{"compound": "Mo2N", "space_group": "I41/amd, tetragonal", "system": "free-standing [100] nanowire (d = 0.57 nm), periodic Mo6N3 cell of 9 atoms, current parallel to the wire, at 300 K", "method": "PBEsol on rescaled r2SCAN geometries", "remark": "not checked against measurements; partly reconstructed from the ideal cut", "ballistic conductance at E − E_F = -0.2 eV [G₀]": 1.47, "ballistic conductance at E − E_F = -0.1 eV [G₀]": 1.04, "ballistic conductance at E − E_F = +0.1 eV [G₀]": 0.729, "ballistic conductance at E − E_F = +0.2 eV [G₀]": 1.44}
{"compound": "Al2Cu", "space_group": "I4/mcm, tetragonal", "system": "free-standing [100] nanowire (d = 0.6 nm), periodic Al8Cu4 cell of 12 atoms, current parallel to the wire, at 300 K", "method": "RPBE on rescaled r2SCAN geometries", "remark": "not checked against measurements; partly reconstructed from the ideal cut", "G_ball [G₀]": 3.66, "ballistic conductance per unit cross-sectional area [×10¹⁵ S/m²]": 0.948, "ballistic conductance per unit area relative to bulk": 1.01, "σ/σ_bulk (same constant τ)": 0.630}
{"compound": "PtSi", "space_group": "Pnma, orthorhombic", "system": "free-standing [001] nanowire (d = 0.62 nm), periodic Pt6Si6 cell of 12 atoms, current parallel to the wire, at 300 K", "method": "PBEsol on rescaled r2SCAN geometries", "remark": "not checked against measurements; partly reconstructed from the ideal cut", "ballistic conductance at E − E_F = -0.2 eV [G₀]": 1.41, "ballistic conductance at E − E_F = -0.1 eV [G₀]": 0.876, "ballistic conductance at E − E_F = +0.1 eV [G₀]": 0.910, "ballistic conductance at E − E_F = +0.2 eV [G₀]": 1.45}
{"compound": "AsNb", "space_group": "I41md, tetragonal", "system": "free-standing [100] nanowire (d = 1.02 nm), periodic Nb8As8 cell of 16 atoms, current parallel to the wire, at 300 K", "method": "r²SCAN", "remark": "not checked against measurements; partly reconstructed from the ideal cut; magnetic here, unlike the bulk, perhaps spuriously", "G_ball [G₀]": 3.00, "ballistic conductance per unit cross-sectional area [×10¹⁵ S/m²]": 0.284, "ballistic conductance per unit area relative to bulk": 5.63, "σ/σ_bulk (same constant τ)": 2.99, "percentage of ballistic conductance carried by majority-spin electrons [%]": 59}
{"compound": "MoSi2", "space_group": "I4/mmm, tetragonal", "system": "free-standing [110] nanowire (d = 1.26 nm), periodic Mo14Si28 cell of 42 atoms, current parallel to the wire, at 300 K", "method": "RPBE on rescaled r2SCAN geometries", "remark": "not checked against measurements; functionals differ widely on its moments; its moments gain little, and may vanish with more k-points", "G_ball [G₀]": 3.07, "ballistic conductance per unit cross-sectional area [×10¹⁵ S/m²]": 0.189, "ballistic conductance per unit area relative to bulk": 1.63, "σ/σ_bulk (same constant τ)": 0.417, "percentage of ballistic conductance carried by majority-spin electrons [%]": 61}
{"compound": "Ta", "space_group": "Im-3m, cubic", "system": "free-standing [100] nanowire (d = 0.65 nm), longitudinal transport at 300 K, 6 atoms per period", "method": "PBEsol + non-self-consistent spin-orbit coupling on rescaled r2SCAN geometries", "remark": "not checked against measurements", "ballistic conductance at E − E_F = -0.2 eV [G₀]": 6.39, "ballistic conductance at E − E_F = -0.1 eV [G₀]": 6.95, "ballistic conductance at E − E_F = +0.1 eV [G₀]": 6.99, "ballistic conductance at E − E_F = +0.2 eV [G₀]": 7.50}
{"compound": "AlRu", "space_group": "Pm-3m, cubic", "system": "free-standing [110] nanowire (d = 0.49 nm), periodic Al3Ru3 cell of 6 atoms, current parallel to the wire, at 300 K", "method": "r²SCAN", "remark": "not checked against measurements; partly reconstructed from the ideal cut; magnetic here, unlike the bulk, perhaps spuriously; functionals differ widely on its moments; its moments gain little, and may vanish with more k-points", "G_ball [G₀]": 1.20, "ballistic conductance per unit cross-sectional area [×10¹⁵ S/m²]": 0.492, "ballistic conductance per unit area relative to bulk": 0.361, "σ/σ_bulk (same constant τ)": 0.234, "percentage of ballistic conductance carried by majority-spin electrons [%]": 42}
{"compound": "W", "space_group": "Im-3m, cubic", "system": "free-standing [100] nanowire (d = 0.44 nm), longitudinal transport at 300 K, 3 atoms per period", "method": "RPBE on rescaled r2SCAN geometries", "remark": "not checked against measurements; another spin state competes", "ballistic conductance at E − E_F = -0.2 eV [G₀]": 2.28, "ballistic conductance at E − E_F = -0.1 eV [G₀]": 2.71, "ballistic conductance at E − E_F = +0.1 eV [G₀]": 2.76, "ballistic conductance at E − E_F = +0.2 eV [G₀]": 3.41}
{"compound": "NiSi2", "space_group": "Fm-3m, cubic", "system": "free-standing [110] nanowire (d = 1.66 nm), periodic Ni21Si42 cell of 63 atoms, current parallel to the wire, at 300 K", "method": "PBEsol on rescaled r2SCAN geometries", "remark": "not checked against measurements", "ballistic conductance at E − E_F = -0.2 eV [G₀]": 15.4, "ballistic conductance at E − E_F = -0.1 eV [G₀]": 15.7, "ballistic conductance at E − E_F = +0.1 eV [G₀]": 15.0, "ballistic conductance at E − E_F = +0.2 eV [G₀]": 14.8}
{"compound": "AsTa", "space_group": "I41md, tetragonal", "system": "free-standing [100] nanowire (d = 1.64 nm), periodic Ta21As21 cell of 42 atoms, current parallel to the wire, at 300 K", "method": "r²SCAN", "remark": "not checked against measurements; partly reconstructed from the ideal cut; magnetic here, unlike the bulk, perhaps spuriously; functionals differ widely on its moments; its moments gain little, and may vanish with more k-points; the k-mesh may miscount a channel", "ballistic conductance at E − E_F = -0.2 eV [G₀]": 4.06, "ballistic conductance at E − E_F = -0.1 eV [G₀]": 3.30, "ballistic conductance at E − E_F = +0.1 eV [G₀]": 4.63, "ballistic conductance at E − E_F = +0.2 eV [G₀]": 5.31}
{"compound": "CW", "space_group": "P-6m2, hexagonal", "system": "free-standing [2-1-10] nanowire (d = 0.6 nm), periodic W4C4 cell of 8 atoms, current parallel to the wire, at 300 K", "method": "RPBE on rescaled r2SCAN geometries", "remark": "not checked against measurements", "G_ball [G₀]": 4.22, "ballistic conductance per unit cross-sectional area [×10¹⁵ S/m²]": 1.12, "ballistic conductance per unit area relative to bulk": 4.09, "σ/σ_bulk (same constant τ)": 4.55}
{"compound": "RhSi", "space_group": "P213, cubic", "system": "free-standing [110] nanowire (d = 0.44 nm), periodic Rh4Si4 cell of 8 atoms, current parallel to the wire, at 300 K", "method": "PBEsol + non-self-consistent spin-orbit coupling on rescaled r2SCAN geometries", "remark": "not checked against measurements; partly reconstructed from the ideal cut", "G_ball [G₀]": 1.43, "ballistic conductance per unit cross-sectional area [×10¹⁵ S/m²]": 0.715, "ballistic conductance per unit area relative to bulk": 7.22, "σ/σ_bulk (same constant τ)": 9.29}
{"compound": "Ag", "space_group": "Fm-3m, cubic", "system": "free-standing [100] nanowire (d = 0.46 nm), longitudinal transport at 300 K, 4 atoms per period", "method": "r²SCAN", "remark": "not checked against measurements", "ballistic conductance at E − E_F = -0.2 eV [G₀]": 2.97, "ballistic conductance at E − E_F = -0.1 eV [G₀]": 3.00, "ballistic conductance at E − E_F = +0.1 eV [G₀]": 3.00, "ballistic conductance at E − E_F = +0.2 eV [G₀]": 3.04}
{"compound": "Si2W", "space_group": "I4/mmm, tetragonal", "system": "free-standing [100] nanowire (d = 0.57 nm), periodic W2Si4 cell of 6 atoms, current parallel to the wire, at 300 K", "method": "RPBE on rescaled r2SCAN geometries", "remark": "not checked against measurements; partly reconstructed from the ideal cut; very sensitive to the Fermi level", "ballistic conductance at E − E_F = -0.2 eV [G₀]": 3.06, "ballistic conductance at E − E_F = -0.1 eV [G₀]": 2.80, "ballistic conductance at E − E_F = +0.1 eV [G₀]": 1.75, "ballistic conductance at E − E_F = +0.2 eV [G₀]": 3.98}
{"compound": "Al3Sc", "space_group": "Pm-3m, cubic", "system": "free-standing [111] nanowire (d = 0.78 nm), periodic Al15Sc5 cell of 20 atoms, current parallel to the wire, at 300 K", "method": "RPBE on rescaled r2SCAN geometries", "remark": "not checked against measurements; run without spin, though it may be magnetic", "G_ball [G₀]": 1.51, "ballistic conductance per unit cross-sectional area [×10¹⁵ S/m²]": 0.236, "ballistic conductance per unit area relative to bulk": 0.442, "σ/σ_bulk (same constant τ)": 0.0997}
{"compound": "Pt", "space_group": "Fm-3m, cubic", "system": "free-standing [100] nanowire (d = 0.63 nm), longitudinal transport at 300 K, 8 atoms per period", "method": "GGA-PBEsol", "remark": "not checked against measurements; another spin state competes", "ballistic conductance at E − E_F = -0.2 eV [G₀]": 4.28, "ballistic conductance at E − E_F = -0.1 eV [G₀]": 4.60, "ballistic conductance at E − E_F = +0.1 eV [G₀]": 4.49, "ballistic conductance at E − E_F = +0.2 eV [G₀]": 4.64}
{"compound": "Cu", "space_group": "Fm-3m, cubic", "system": "free-standing [100] nanowire (d = 1.68 nm), longitudinal transport at 300 K, 69 atoms per period", "method": "PBEsol on rescaled r2SCAN geometries", "remark": "not checked against measurements; the k-mesh may miscount a channel", "ballistic conductance at E − E_F = -0.2 eV [G₀]": 26.9, "ballistic conductance at E − E_F = -0.1 eV [G₀]": 26.6, "ballistic conductance at E − E_F = +0.1 eV [G₀]": 27.6, "ballistic conductance at E − E_F = +0.2 eV [G₀]": 28.4}
{"compound": "NTi", "space_group": "Fm-3m, cubic", "system": "free-standing [100] nanowire (d = 0.59 nm), periodic Ti6N6 cell of 12 atoms, current parallel to the wire, at 300 K", "method": "RPBE on rescaled r2SCAN geometries", "remark": "not checked against measurements", "G_ball [G₀]": 4.96, "ballistic conductance per unit cross-sectional area [×10¹⁵ S/m²]": 1.40, "ballistic conductance per unit area relative to bulk": 1.28, "σ/σ_bulk (same constant τ)": 0.969}
{"compound": "Mo", "space_group": "Im-3m", "system": "free-standing 1.64 nm diameter [111] nanowire, 37 atoms per repeat, 300 K, current along the wire", "method": "PBEsol + non-self-consistent spin-orbit coupling on rescaled r2SCAN geometries", "remark": "not checked against measurements; the k-mesh may miscount a channel", "ballistic conductance at E − E_F = -0.2 eV [G₀]": 33.0, "ballistic conductance at E − E_F = -0.1 eV [G₀]": 35.3, "ballistic conductance at E − E_F = +0.1 eV [G₀]": 36.7, "ballistic conductance at E − E_F = +0.2 eV [G₀]": 40.8}
{"compound": "CoAl", "space_group": "Pm-3m", "system": "free-standing 0.84 nm diameter [111] nanowire, 24 atoms per repeat, as Al12Co12, 300 K, current along the wire", "method": "r2SCAN on rescaled PBEsol geometries", "remark": "not checked against measurements", "ballistic conductance at E − E_F = -0.2 eV [G₀]": 4.40, "ballistic conductance at E − E_F = -0.1 eV [G₀]": 3.64, "ballistic conductance at E − E_F = +0.1 eV [G₀]": 3.35, "ballistic conductance at E − E_F = +0.2 eV [G₀]": 2.55}
{"compound": "RhAl", "space_group": "Pm-3m", "system": "free-standing 0.81 nm diameter [111] nanowire, 20 atoms per repeat, as Al10Rh10, 300 K, current along the wire", "method": "PBEsol on rescaled r2SCAN geometries", "remark": "not checked against measurements", "ballistic conductance at E − E_F = -0.2 eV [G₀]": 3.47, "ballistic conductance at E − E_F = -0.1 eV [G₀]": 3.93, "ballistic conductance at E − E_F = +0.1 eV [G₀]": 3.88, "ballistic conductance at E − E_F = +0.2 eV [G₀]": 4.52}
{"compound": "Rh", "space_group": "Fm-3m, cubic", "system": "free-standing [110] nanowire (d = 0.44 nm), longitudinal transport at 300 K, 3 atoms per period", "method": "r²SCAN", "remark": "not checked against measurements; the relaxation wasn't fully converged; magnetic here, unlike the bulk, perhaps spuriously", "G_ball [G₀]": 3.69, "ballistic conductance per unit cross-sectional area [×10¹⁵ S/m²]": 1.86, "ballistic conductance per unit area relative to bulk": 0.806, "σ/σ_bulk (same constant τ)": 0.770, "percentage of ballistic conductance carried by majority-spin electrons [%]": 57}
{"compound": "Ni2Si", "space_group": "Pnma, orthorhombic", "system": "free-standing [001] nanowire (d = 0.64 nm), periodic Ni14Si7 cell of 21 atoms, current parallel to the wire, at 300 K", "method": "r²SCAN", "remark": "not checked against measurements; gapped, so only thermal carriers conduct and the value is very unsure", "G_ball [G₀]": 1.58, "ballistic conductance per unit cross-sectional area [×10¹⁵ S/m²]": 0.383, "ballistic conductance per unit area relative to bulk": 0.634, "σ/σ_bulk (same constant τ)": 0.367}
{"compound": "Al", "space_group": "Fm-3m, cubic", "system": "free-standing [110] nanowire (d = 0.66 nm), longitudinal transport at 300 K, 6 atoms per period", "method": "RPBE on rescaled r2SCAN geometries", "remark": "not checked against measurements", "ballistic conductance at E − E_F = -0.2 eV [G₀]": 6.90, "ballistic conductance at E − E_F = -0.1 eV [G₀]": 7.83, "ballistic conductance at E − E_F = +0.1 eV [G₀]": 9.95, "ballistic conductance at E − E_F = +0.2 eV [G₀]": 9.10}